Simulation summary

amorphous InGaZnO4 of low density (5.53 g/cm³), O atom (bonded to 2 In, 1 Ga and 1 Zn; to 1 In, 1 Ga and 1 Zn without the defect; 2.89 Å from the defect) at interstitial H (charge -1; as H on metal; nearest metals Zn at 1.6 Å, Zn at 1.7 Å, Zn at 2.5 Å, Zn at 2.9 Å and Zn at 3.1 Å) | HSE06 on r2SCAN geometries (remark: such values missed their lab check; a learned potential made the glass; usually not the lowest form at this charge; includes a lasting rearrangement of the glass) | ¹⁷O quadrupole coupling C_Q (eQV_zz/h): 2.87 MHz